Computed values

* self-trapped holes (a peroxide at charge +2) in amorphous In-Ga oxide (In:Ga = 1:5), on atoms within a few Å of an O at the valence-band top, with original O–Ga bond lengths of 1.77 and 1.78 Å: r2SCAN (remark: a learned potential made the glass; not checked against measurements, and a related check on crystals missed; one site in one model) Ec − ε(0/+2) 1.80 eV, ε(0/+2) − Ev 0.19 eV
* heavily doped GaSb (F-43m) with 3.12% substitution of Sb by P ([P] = 5.5×10²⁰ cm⁻³), periodically repeated neutral impurity, at the pure host's r2SCAN+rVV10 lattice constants, SOC not included: TASK on r2SCAN geometries (remark: not checked against measurements) zone-folding-corrected conduction-band group velocity relative to the undoped band's, at the Fermi level that one electron per dopant would give 0.97, spectral weight retained by the unfolded CB at the energy that one electron per dopant would fill it to 88 %, P character of the conduction band at the Fermi level corresponding to one electron per dopant 3.3 %, fraction of the conduction band on the replaced host atom prior to doping, at the filling level for one electron per dopant 1.6 %
* tetragonal SrTiO3 in I4/mcm, complex formed by substitutional Mg on the Ti site and the H interstitial (Mg_Ti–H_i), defect charge 0, electron spin 1/2, point symmetry ~C1: PBEsol on HSE06 geometries (remark: this charge is never the stable one; some of the distortion may be the host's own) net unpaired spin on all hydrogen atoms combined 0.00 electrons, net unpaired spin on all magnesium atoms combined 0.00 electrons, net unpaired spin on all oxygen atoms combined 1.07 electrons, net unpaired spin on all strontium atoms combined -0.01 electrons, net unpaired spin on all titanium atoms combined -0.06 electrons
* bare hexagonal La2O3(0001), Si atom (bonded to N and 3 C; one of 2 alike) of intact adsorbed SiMe3(NHSiMe3), coverage 0.83 per nm²: r2SCAN ΔSCF on r2SCAN+rVV10 geometries (remark: not checked against measurements; a little less sure, as it converged slowly) Si 2p3/2 core-electron binding-energy shift relative to Si with N and 3 C neighbours in gas-phase SiMe3(NHSiMe3) -0.43 eV, final-state (screening) part of the Si 2p3/2 shift (relative to Si bonded to N and 3 C in gaseous SiMe3(NHSiMe3)) -0.91 eV